Simulation summary

Within r2SCAN meta-GGA, triclinic Li2Cu2Mg2PH4Br9 in P1 is found to have a shear modulus of 5 GPa and an E of 14 GPa. CoNi3Si4 in Pm was studied in r2SCAN meta-GGA, where its shear modulus equals 92 GPa and its E equals 237 GPa. Within r2SCAN meta-GGA, Mo11TcGe12Si12 in Amm2 is found to have a shear modulus of 165 GPa and an E of 387 GPa. Within r2SCAN meta-GGA, monoclinic Cu7Pd24InS14 in Cm is found to have a shear modulus of 40 GPa and an E of 110 GPa. Within r2SCAN meta-GGA, AlB2-type NbB2 is found to have a shear modulus of 210 GPa and an E of 510 GPa. Experiment gives NbB2 (P6/mmm) a Young's modulus of 637 GPa (ε, AlB2 type). Within r2SCAN meta-GGA, orthorhombic K2ZnTe2 in Ibam is found to have a shear modulus of 9 GPa and an E of 24 GPa. FeB-type YPt was studied in DFT (PBEsol), where its shear modulus equals 38 GPa and its E equals 102 GPa. Within r2SCAN+rVV10, rhombohedral Ca4Sn3Te7 in R-3m is found to have a shear modulus of 28 GPa and an E of 69 GPa. NiTi(PO4)2 in R3 was studied in r2SCAN+U, where its shear modulus equals 64 GPa and its E equals 166 GPa. Within r2SCAN+rVV10, orthorhombic CsLu2CuTeSe3 in Cmcm is found to have a shear modulus of 25 GPa and an E of 65 GPa. Within r2SCAN+rVV10, hexagonal ordered CsMo3Te1.5Se1.5 in P-6 is found to have a shear modulus of 17 GPa and an E of 43 GPa. Within r2SCAN+U, Fe2GaV3O12 in P-1 is found to have a shear modulus of 45 GPa and an E of 116 GPa. Within r2SCAN meta-GGA, triclinic LuWO4Cl in P-1 is found to have a shear modulus of 28 GPa and an E of 75 GPa. Within r2SCAN meta-GGA, cubic CoOsAl2 in Fm-3m is found to have a shear modulus of 127 GPa and an E of 313 GPa. Within r2SCAN meta-GGA, rhombohedral ScHf2Ti6N9 in R-3m is found to have a shear modulus of 186 GPa and an E of 457 GPa. TaW3 in Pm-3n was studied in r2SCAN meta-GGA, where its shear modulus equals 105 GPa and its E equals 281 GPa. Within r2SCAN meta-GGA, triclinic V2WS4 in P-1 is found to have a shear modulus of 66 GPa and an E of 160 GPa. Within r2SCAN+rVV10, tetragonal Cs4HgBr3 in P4/mmm is found to have a shear modulus of 8 GPa and an E of 21 GPa. W2Ge3Si in P-4m2 was studied in r2SCAN meta-GGA, where its shear modulus equals 138 GPa and its E equals 334 GPa. SmCo2Si2 in I4/mmm was studied in r2SCAN meta-GGA, where its shear modulus equals 104 GPa and its E equals 253 GPa. rhombohedral Zr12Co15Al32 in R3m was studied in r2SCAN meta-GGA, where its shear modulus equals 91 GPa and its E equals 223 GPa. Within r2SCAN meta-GGA, hexagonal CaInN in P63mc is found to have a shear modulus of 50 GPa and an E of 121 GPa. orthorhombic TiMnGe in Pnma was studied in r2SCAN meta-GGA, where its shear modulus equals 81 GPa and its E equals 199 GPa. Within r2SCAN meta-GGA, Nb2InC MAX phase is found to have a shear modulus of 104 GPa and an E of 259 GPa.